DFT results

- Ba2CaO2I2 in I4/mmm, No. 139: HSEsol computed minimum direct band gap 4.49 eV, density 5.38 g/cc, energy relative to the most stable decomposition products 83 meV per atom
- La2BiO2 in Cmce, No. 64, (3 1 0) slab: r2SCAN surface energy per unit area 0.8 J m-2
- Li6Sr2PbO6 in R-3, No. 148: PBEsol magnetization M 0.0 Bohr magnetons per atom
- Mg16TcAs7N24 in P1: r2SCANh (remark: the magnetic order is undecided) maximum local magnetic moment 0.80 μ_B, μ0M 0.04 T
- CsGaSi3P4 in P2_1/m, No. 11: vdW-DF-cx density 2.98 g/cc, energy relative to the most stable decomposition products 4 meV per atom
- Th13N14 in P-1, No. 2: r2SCAN energy relative to the most stable decomposition products 25 meV per atom, cohesive energy (E_coh) 7.08 eV per atom
- SrSbO3 in P21/c, (011) surface: r2SCAN ionization potential 3.4 eV
- Er8BeAl7O24 in P1, No. 1: r2SCAN0 heat of formation -3.6 eV per atom